DFT results

Within r2SCAN, an O atom (bonded to 1 Ga and 2 Zn; to 1 In, 1 Ga and 2 Zn without the defect; 2.70 Å from the defect) at interstitial H (charge -1; as a hydroxyl; nearest metals Ga at 2.5 Å, Ga at 2.6 Å, Zn at 2.6 Å, Ga at 2.8 Å and Zn at 2.9 Å) in non-crystalline InGaZnO4 formed by cooling at 270 kelvin per picosecond (remark: not checked against measurements; a learned potential made the glass; it may ionize in a larger cell; metals trap two of the electrons, and in HSE06 such forms are almost never as stable as charge +1; without the cell's charged background, about 0.2 eV higher per unit of positive charge; with the core hole its sign may differ) is found to have an initial-state chemical shift of the O 1s binding energy from its mean in the defect-free film of 0.25 eV and a ΔE_B(O 1s, initial state) with respect to the same site in the defect-free cell of -0.12 eV.
MoCl5 adsorbed on a full inhibitor layer of 1,3-diisopropylimidazol-2-ylidene (bound by IiPr + H* → C9H17N2*; 0.7 per nm²) on a-SiO2 (4.1 OH/nm²) (1.45 nm² surface unit cell, gas-phase pressure of 10 Pa) was studied in transition-state theory on rev-vdW-DF2//r²SCAN+rVV10 (remark: not checked against measurements; one patch of a glass that a learned potential made; the slab has a lower form; with estimated vibrations), where its log10 θ_eq of the intact molecule at 400 °C, neglecting reactions equals -0.4.
Interstitial Cr (Cr_{i}) in Si (charge state +1, 5 unpaired electrons, free-carrier scattering neglected, defect concentration 1 × 10²⁰ cm⁻³) was studied in HSE06 (partly with r²SCAN force constants) + T-matrix and Boltzmann transport (remark: the same calculation in r2SCAN missed its lab check on dopants that give free carriers; leaves out scattering by the defect's spin or reorientation), where its phonon thermal conductivity at room temperature including only the defect's force-constant perturbation and not its mass equals 145 W/mK.
The H–Mg complex (H_{i}–Mg_{Hf}) in o-HfO2 (space group No. 29) (most stable geometry for each charge state) was studied in HSE06 (remark: the pair may not be bound; not checked against measurements), where its shift of the defect formation energy on -1.5% hydrostatic volume change, q = -3, Fermi level pinned at the valence band maximum equals 139 meV, its shift of the defect formation energy on +1.5% hydrostatic volume change, q = -3, Fermi level pinned at the valence band maximum equals -136 meV, its strain-induced shift in formation energy under -2% in-plane biaxial strain on (001), q = -3, E_F = E_VBM equals -5 meV, its strain-induced shift in formation energy under +2% in-plane biaxial strain on (001), q = -3, E_F = E_VBM equals -142 meV, its formation energy relative to the unstrained crystal at -1% strain under [100] uniaxial stress, charge -3, Fermi energy at the valence band edge equals -57 meV and its formation energy relative to the unstrained crystal at +1% strain under [100] uniaxial stress, charge -3, Fermi energy at the valence band edge equals 42 meV.
the reaction Ru(chd)(CO)2* → Ru(chd)(CO)* + CO* on Ru(0001) (chd: 1,3-cyclohexadiene) was studied in harmonic transition-state theory on RPBE//rev-vdW-DF2, where its log10 of the forward rate coefficient in s⁻¹ at 200 °C equals 10.6, its log10 of the forward rate coefficient in s⁻¹ at 300 °C equals 11.1, its log10 of the forward rate coefficient in s⁻¹ at 400 °C equals 11.4 and its log10(k_rev/s⁻¹) at 300 °C, per site at unit coverages equals 12.2.
Within transition-state theory on r²SCAN+rVV10, the reaction GaMe3 → GaMe2* + Me* (GaMe3 = trimethylgallium) at a full inhibitor layer of aniline (bound by aniline → C6H6N* + ½ H2; 2.6 per nm²) on bare molybdenum(110) (1.54 nm² surface unit cell, gas-phase pressure of 10 Pa) (remark: not checked against measurements; an unconfirmed saddle; the inhibitors move aside, over an unknown barrier; the product can fall back, so it assumes a further step that takes 1 s; with estimated vibrations) is found to have a log10 of the site-normalized net reaction rate in s⁻¹ at 150 °C, with competing channels neglected of -19.0, a log10 of the site-normalized net reaction rate in s⁻¹ at 250 °C, with competing channels neglected of -17.9 and a log10 of the site-normalized net reaction rate in s⁻¹ at 350 °C, with competing channels neglected of -17.3.